{"compound": "SrNi4B", "space_group": "P6/mmm, no. 191", "method": "r²SCAN", "hyperbolic bandwidth [eV]": 0.00, "mean imaginary part of the interband dielectric function from 800 to 2500 nm": 38}
{"compound": "Li2Sr3In", "space_group": "P-3m1, no. 164", "method": "r²SCAN", "hyperbolic bandwidth [eV]": 0.00, "mean imaginary part of the interband dielectric function from 800 to 2500 nm": 24}
{"compound": "BaIrSnGe2", "space_group": "I4mm, no. 107", "method": "r²SCAN", "hyperbolic bandwidth [eV]": 0.00, "mean imaginary part of the interband dielectric function from 800 to 2500 nm": 41}
{"compound": "Sr2Ni2Sn2N", "space_group": "C2/m, no. 12", "method": "r²SCAN", "hyperbolic bandwidth [eV]": 0.10, "mean imaginary part of the interband dielectric function from 800 to 2500 nm": 24}
{"compound": "SrPt6B2", "space_group": "P6/mmm, no. 191", "method": "r²SCAN", "hyperbolic bandwidth [eV]": 0.00, "mean imaginary part of the interband dielectric function from 800 to 2500 nm": 31}
{"compound": "LaRhPt2Ga4", "space_group": "R-3m, no. 166", "method": "r²SCAN", "hyperbolic bandwidth [eV]": 0.00, "mean imaginary part of the interband dielectric function from 800 to 2500 nm": 34}
{"compound": "LaZn2Si2", "space_group": "I4/mmm", "method": "r²SCAN", "hyperbolic bandwidth [eV]": 0.00, "mean imaginary part of the interband dielectric function from 800 to 2500 nm": 27}
{"compound": "La3CoSn7", "space_group": "Amm2, no. 38", "method": "r²SCAN", "hyperbolic bandwidth [eV]": 0.00, "mean imaginary part of the interband dielectric function from 800 to 2500 nm": 39}